First-principles data

Formula	System	Method	Remark	Binding energy of H relative to a free H atom (positive if bound), charge state +1 before and after binding [eV]	Binding energy of H relative to a free H atom (positive if bound), charge state 0 before and after binding [eV]	E$_{bind}$ (isolated H atom reference, E$_{F}$ = E$_{VBM}$(Si), > 0 if bound) [eV]	Energy required to remove H as a free atom with E$_{F}$ at the center of the Si bandgap [eV]	E$_{b}$ vs. free H atom (E$_{F}$ = E$_{C}$ of Si, positive if bound) [eV]
S on Si's site with added H near the interface of SiO2 on Si(001)	4.0 Å into the Si from interface 1	HISS	one site in one model; not checked against measurements	2.95	2.75	2.67	2.95	2.76